* Mo₂S₃ in P2₁/m: DFT-r2SCAN real part ε_1 of the complex permittivity for 633 nm light 13, imaginary part of the dielectric function at 633 nm 11
* LaRuGa in C2/m: DFT-r2SCAN real part ε_1 of the complex permittivity for 633 nm light 4.1, imaginary part of the dielectric function at 633 nm 19
* Ag₉BaSr₂ in R-3m: DFT-r2SCAN real part ε_1 of the complex permittivity for 633 nm light -13, imaginary part of the dielectric function at 633 nm 7.7
* Sc3ZrO in P4/mmm: DFT-r2SCAN real part ε_1 of the complex permittivity for 633 nm light -2.1, imaginary part of the dielectric function at 633 nm 15
* Ba2ZnGa7 in P-4m2: DFT-r2SCAN real part ε_1 of the complex permittivity for 633 nm light 2.2, imaginary part of the dielectric function at 633 nm 28
* S₄Y₃ in I4/mmm: DFT-r2SCAN real part ε_1 of the complex permittivity for 633 nm light 3.7, imaginary part of the dielectric function at 633 nm 0.87
* SbSeU in P4/nmm: r2SCAN+rVV10 real part ε_1 of the complex permittivity for 633 nm light 2.6, imaginary part of the dielectric function at 633 nm 5.4
* BaCaGa₂Zn₂ in P-3m1: DFT-r2SCAN real part ε_1 of the complex permittivity for 633 nm light -0.30, imaginary part of the dielectric function at 633 nm 19
* BGaLaRh₃ in Cmcm: DFT-r2SCAN real part ε_1 of the complex permittivity for 633 nm light 1.6, imaginary part of the dielectric function at 633 nm 20
* CoNi₃Te₈ in C2/m: r2SCAN+rVV10 real part ε_1 of the complex permittivity for 633 nm light -7.6, imaginary part of the dielectric function at 633 nm 23
* Li₂NiP₂ in P4/mbm: DFT-r2SCAN real part ε_1 of the complex permittivity for 633 nm light 8.5, imaginary part of the dielectric function at 633 nm 4.0
* Mn₃TiV₂ in P4/mmm: DFT-r2SCAN real part ε_1 of the complex permittivity for 633 nm light 4.7, imaginary part of the dielectric function at 633 nm 18